Calculated properties

According to r2SCAN, Cs2Np3O8(SeO3)2 [P-1] has a Se–O nearest-neighbor distance of 1.69 Å, a Np–O nearest-neighbor distance of 1.78 Å and a Cs–O nearest-neighbor distance of 3.02 Å.

At the r²SCAN+rVV10 level, C12H24CaCl2N6O7 [C2] shows an O–H nearest-neighbor distance of 0.97 Å, a N–H nearest-neighbor distance of 1.02 Å, a C–H nearest-neighbor distance of 1.08 Å, a C–O nearest-neighbor distance of 1.25 Å, a C–N nearest-neighbor distance of 1.32 Å and a minimum C–C interatomic distance of 1.37 Å.

At the r2SCAN level, Tm5Pd2In4 [Pbam] shows a Tm–Pd nearest-neighbor distance of 2.78 Å, a Pd–In nearest-neighbor distance of 2.91 Å and a Tm–In nearest-neighbor distance of 3.16 Å.

At the r2SCAN level, YZn10Ga2 [Fmmm] shows a minimum Zn–Zn interatomic distance of 2.51 Å, a Zn–Ga nearest-neighbor distance of 2.59 Å and an Y–Zn nearest-neighbor distance of 3.11 Å.

At the r2SCAN level, La2Mg2Al15 [R-3m] shows a minimum Al–Al interatomic distance of 2.71 Å, a minimum Mg–Mg interatomic distance of 2.83 Å and a La–Al nearest-neighbor distance of 3.31 Å.

At the r²SCAN+U level, Li4PbCoO6 [C2] shows a Co–O nearest-neighbor distance of 1.89 Å, a Li–O nearest-neighbor distance of 1.95 Å and a Pb–O nearest-neighbor distance of 2.16 Å.

According to r2SCAN, MoNi4Pt3 [Immm] has a Ni–Pt nearest-neighbor distance of 2.54 Å, a minimum Ni–Ni interatomic distance of 2.56 Å and a Mo–Pt nearest-neighbor distance of 2.66 Å.

At the r²SCAN+rVV10 level, Rb4PaU3S12 [Im-3m] shows a U–S nearest-neighbor distance of 2.59 Å, a Pa–S nearest-neighbor distance of 2.61 Å and a Rb–S nearest-neighbor distance of 3.68 Å.

According to r2SCAN, MoRu4Ga3 [I4/mmm] has a Ru–Ga nearest-neighbor distance of 2.60 Å and a Mo–Ru nearest-neighbor distance of 2.63 Å.

At the r2SCAN level, MnFeAl [Pnma] shows a Fe–Al nearest-neighbor distance of 2.46 Å and a Mn–Fe nearest-neighbor distance of 2.56 Å.

According to r²SCAN+rVV10, CsNaPuCl6 [P-31c] has a Pu–Cl nearest-neighbor distance of 2.60 Å, a Na–Cl nearest-neighbor distance of 2.76 Å and a Cs–Cl nearest-neighbor distance of 3.43 Å.

At the r²SCAN+U+rVV10 level, NaMnInCl6 [P42nm] shows an In–Cl nearest-neighbor distance of 2.53 Å, a Mn–Cl nearest-neighbor distance of 2.54 Å and a Na–Cl nearest-neighbor distance of 2.69 Å.